{"compound": "a-Ga-Zn-O (cation ratio Ga:Zn = 5:1)", "system": "Ga atom (with a share of the trapped electrons; neighbours O at 1.88, 1.94 and 2.08 Å; nearest metal Ga at 2.38 Å; 4.11 Å from the defect) at interstitial H (charge -1; as a hydroxyl; nearest metals Ga at 2.4 Å, Ga at 2.5 Å, Ga at 2.9 Å, Ga at 3.0 Å and Ga at 3.2 Å)", "method": "DFT (r2SCAN)", "remark": "not checked against measurements; a learned potential made the glass; metals trap two of the electrons; includes a lasting rearrangement of the glass; without the cell's charged background, about 0.2 eV higher per unit of positive charge; with the core hole its sign may differ", "initial-state ΔBE(Ga 1s) vs. the Ga mean in the defect-free film [eV]": -0.08, "Ga 1s binding energy shift without final-state effects, relative to the same atom in the absence of the defect [eV]": -0.11}
{"compound": "a-In–Ga–Zn–O with cation ratio In:Ga:Zn = 3:2:1", "system": "Ga atom (neighbours O at 1.83, 1.83, 1.84 and 1.88 Å; nearest metal Ga at 2.91 Å), no defects, quench #3", "method": "DFT (r2SCAN)", "remark": "not checked against measurements; a learned potential made the glass", "initial-state ΔBE(Ga 1s) vs. the Ga mean in the defect-free film [eV]": -0.07}
{"compound": "a-In–Ga–Zn–O with cation ratio In:Ga:Zn = 1:3:2", "system": "Ga atom (bonded to 4 O; 3.79 Å from the defect) at an O vacancy (charge +2; the missing O was bonded to 2 Ga; nearest metals Ga at 1.6 Å, Ga at 2.7 Å, Zn at 2.8 Å, Ga at 3.1 Å and In at 3.5 Å)", "method": "DFT (r2SCAN)", "remark": "not checked against measurements; a learned potential made the glass; includes a lasting rearrangement of the glass; without the cell's charged background, about 0.2 eV higher per unit of positive charge; with the core hole its sign may differ", "initial-state ΔBE(Ga 1s) vs. the Ga mean in the defect-free film [eV]": 0.42, "Ga 1s binding energy shift without final-state effects, relative to the same atom in the absence of the defect [eV]": 0.15}
{"compound": "a-Ga-Zn-O (cation ratio Ga:Zn = 1:1)", "system": "Ga atom (bonded to 4 O; 3.85 Å from the defect) at interstitial H (charge -1; as H on metal; nearest metals Zn at 1.6 Å, Zn at 1.8 Å, Ga at 3.1 Å, Ga at 3.1 Å and Zn at 3.3 Å)", "method": "DFT (r2SCAN)", "remark": "not checked against measurements; a learned potential made the glass; usually not the lowest form at this charge; without the cell's charged background, about 0.2 eV higher per unit of positive charge; with the core hole its sign may differ", "initial-state ΔBE(Ga 1s) vs. the Ga mean in the defect-free film [eV]": -0.39, "Ga 1s binding energy shift without final-state effects, relative to the same atom in the absence of the defect [eV]": 0.09}
{"compound": "amorphous In-Ga oxide (In:Ga = 2:1)", "system": "Ga atom (bonded to 4 O; to 5 O without the defect; 3.99 Å from the defect) at an O vacancy holding one H (charge -1; as H on metal; the missing O was bonded to 1 In and 2 Ga; nearest metals Ga at 1.7 Å, Ga at 1.9 Å, In at 1.9 Å, In at 3.2 Å and In at 3.3 Å)", "method": "DFT (r2SCAN)", "remark": "not checked against measurements; a learned potential made the glass; it may ionize in a larger cell; metals trap two of the electrons, and in HSE06 such forms are almost never as stable as charge +1; without the cell's charged background, about 0.2 eV higher per unit of positive charge; with the core hole its sign may differ", "initial-state ΔBE(Ga 1s) vs. the Ga mean in the defect-free film [eV]": -0.03, "Ga 1s binding energy shift without final-state effects, relative to the same atom in the absence of the defect [eV]": 0.01}
{"compound": "a-In-Ga-O (cation ratio In:Ga = 1:2)", "system": "Ga atom (with a share of the trapped electrons; neighbours O at 1.85, 1.90 and 1.96 Å; nearest metal In at 2.70 Å; 1.51 Å from the defect) at an O vacancy (charge 0; the missing O was bonded to 1 In and 2 Ga; nearest metals Ga at 1.5 Å, In at 1.9 Å, Ga at 2.4 Å, In at 3.2 Å and Ga at 3.6 Å)", "method": "DFT (r2SCAN)", "remark": "not checked against measurements; a learned potential made the glass; with the core hole its sign may differ", "initial-state ΔBE(Ga 1s) vs. the Ga mean in the defect-free film [eV]": 0.17, "Ga 1s binding energy shift without final-state effects, relative to the same atom in the absence of the defect [eV]": 0.27}
{"compound": "a-Ga-Zn-O (cation ratio Ga:Zn = 2:1)", "system": "Ga atom (neighbours O at 1.83, 1.83, 1.85 and 1.88 Å; nearest metal Ga at 2.88 Å; 1.93 Å from the defect) at an O vacancy (charge +2; the missing O was bonded to 2 Ga and 1 Zn; nearest metals Ga at 1.9 Å, Ga at 2.2 Å, Zn at 2.5 Å, Ga at 3.4 Å and Ga at 3.5 Å)", "method": "DFT (r2SCAN)", "remark": "not checked against measurements; a learned potential made the glass; without the cell's charged background, about 0.2 eV higher per unit of positive charge; with the core hole its sign may differ", "initial-state ΔBE(Ga 1s) vs. the Ga mean in the defect-free film [eV]": 0.59, "Ga 1s binding energy shift without final-state effects, relative to the same atom in the absence of the defect [eV]": 0.70}
{"compound": "InGaZnO4 (amorphous)", "system": "Ga atom (with a share of the trapped electrons; neighbours O at 1.94, 1.95 and 1.97 Å; nearest metal Zn at 2.44 Å; 1.47 Å from the defect) at an O vacancy with one H 3.4 Å away (charge -1; as H on metal; the missing O was bonded to 3 In and 1 Ga; the metals nearest to the vacant site are Ga at 1.5 Å, Zn at 1.9 Å, Ga at 2.2 Å, Zn at 3.2 Å and Ga at 3.3 Å)", "method": "DFT (r2SCAN)", "remark": "not checked against measurements; a learned potential made the glass; metals trap two of the electrons, and in HSE06 such forms are almost never as stable as charge +1; without the cell's charged background, about 0.2 eV higher per unit of positive charge; with the core hole its sign may differ", "initial-state ΔBE(Ga 1s) vs. the Ga mean in the defect-free film [eV]": 0.24, "Ga 1s binding energy shift without final-state effects, relative to the same atom in the absence of the defect [eV]": -0.08}
{"compound": "amorphous In-Ga oxide (In:Ga = 1:5)", "system": "Ga atom (with a share of the trapped electrons; neighbours O at 1.95, 1.97 and 2.00 Å; H at 1.77 Å; nearest metal Ga at 2.52 Å; 1.34 Å from the defect) at an O vacancy holding one H (charge -1; as H on metal; the missing O was bonded to 1 In and 2 Ga; nearest metals Ga at 1.3 Å, Ga at 2.0 Å, In at 2.2 Å, Ga at 3.5 Å and Ga at 3.6 Å)", "method": "DFT (r2SCAN)", "remark": "not checked against measurements; a learned potential made the glass; metals trap two of the electrons, and in HSE06 such forms are almost never as stable as charge +1; without the cell's charged background, about 0.2 eV higher per unit of positive charge; with the core hole its sign may differ", "initial-state ΔBE(Ga 1s) vs. the Ga mean in the defect-free film [eV]": -0.22, "Ga 1s binding energy shift without final-state effects, relative to the same atom in the absence of the defect [eV]": -0.08}
{"compound": "Ga2O3 (amorphous)", "system": "Ga atom (bonded to 5 O; 3.71 Å from the defect) at an O vacancy holding one H (charge -1; as H on metal; the missing O was bonded to 3 Ga; nearest metals Ga at 1.7 Å, Ga at 1.7 Å, Ga at 2.0 Å, Ga at 3.3 Å and Ga at 3.3 Å)", "method": "DFT (r2SCAN)", "remark": "not checked against measurements; a learned potential made the glass; metals trap two of the electrons; without the cell's charged background, about 0.2 eV higher per unit of positive charge; with the core hole its sign may differ", "initial-state ΔBE(Ga 1s) vs. the Ga mean in the defect-free film [eV]": 0.16, "Ga 1s binding energy shift without final-state effects, relative to the same atom in the absence of the defect [eV]": 0.06}
{"compound": "amorphous In-Ga oxide (In:Ga = 1:1)", "system": "Ga atom (neighbours O at 1.81, 1.88 and 1.97 Å; H at 1.56 Å; nearest metal Ga at 2.77 Å; 1.56 Å from the defect) at an O vacancy holding one H (charge -1; as H on metal; the missing O was bonded to 1 In and 2 Ga; nearest metals Ga at 2.0 Å, Ga at 2.2 Å, In at 2.3 Å, In at 2.8 Å and In at 3.5 Å)", "method": "DFT (r2SCAN)", "remark": "not checked against measurements; a learned potential made the glass; metals trap two of the electrons, and in HSE06 such forms are almost never as stable as charge +1; includes a lasting rearrangement of the glass; without the cell's charged background, about 0.2 eV higher per unit of positive charge; with the core hole its sign may differ", "initial-state ΔBE(Ga 1s) vs. the Ga mean in the defect-free film [eV]": 0.53, "Ga 1s binding energy shift without final-state effects, relative to the same atom in the absence of the defect [eV]": 0.51}